{"formula": "CsErS2", "sg": "P6_3/mmc, no. 194", "xc": "DFT-HSE06", "remark": "not the ground state", "net spin moment [μB/atom]": 0.75}